Simulation summary

formula; symmetry; case; functional; remark; result
molybdenum disilicide; I4/mmm, tetragonal; one B atom captured by the Mo monovacancy, B coordinated by 4 Si and 3 Mo; RPBE on rescaled r²SCAN geometries; not checked against measurements; "binding energy of interstitial B to the vacancy (positive if they attract, without zero-point energy) 0.65 eV; binding energy of interstitial B to the vacancy (positive if they attract, with zero-point energy from r2SCAN) 0.65 eV"
a shorted capacitor of polar (Pca21) ZrO2 (001) between Mo(110) electrodes; -; 8 cation planes thick, bcc Mo strained to fit the film, abrupt single-domain model, polarization counted from cubic fluorite, with 1/2 O added and 1/2 H added for each outermost cation at its top interface, at the bottom electrode; RPBE on r²SCAN+rVV10 geometries; "the same calculation in r2SCAN+rVV10 missed its lab check; includes any change in the interface's bonding"; change in the electron barrier on polarization switching (pointing away from the electrode minus toward it) 0.03 eV
the reaction SiH3Cl* → SiH3* + Cl* on Si-terminated MnP-type RhSi(011) (axes b < a < c) precovered with 8.8 Cl per nm²; -; 1.58 nm² cell; optB88-vdW//rev-vdW-DF2; the same calculation in rev-vdW-DF2 missed its lab check on clean surfaces' barriers; "activation barrier from the adsorbed reactant 1.61 eV; reverse activation barrier from the separately adsorbed products 1.65 eV; energy of the transition state relative to the gas-phase reactant 1.24 eV"
monoclinic hafnium oxide; P21/c, monoclinic; carbon on the oxygen site paired with a vacancy on the oxygen sublattice, O sites with 4 Hf ligands, mean bond length 2.20 Å, and 3 Hf ligands, mean bond length 2.08 Å, net spin moment 0 μB when the charge is +2 and 1 μB when it is +1, metastable geometry at charge +2; HISS; "one charge is never the lowest (negative U); a lower electronic state was found; the host also self-traps holes; such values missed their lab check"; "vertical emission energy if radiative (hole capture at charge +1) 0.74 eV; vertical photoionization energy (hole release from charge +2) 5.86 eV"